According to DD-PBE0 + transition-state theory with r2SCAN prefactors, amorphous InGaZnO4 with an O vacancy (site-averaged) (remark: a learned potential made the glass; not checked against measurements; in r2SCAN it would probably ionise first at most sites; a larger cell would probably lower r2SCAN's barrier at most sites) has a log10(rate/s⁻¹) at T = 100 °C, vacancy migration by the lowest-barrier single hop, charge 0 of -9.8 and a log10(rate/s⁻¹) at T = 400 °C, vacancy migration by the lowest-barrier single hop, charge 0 of 0.7.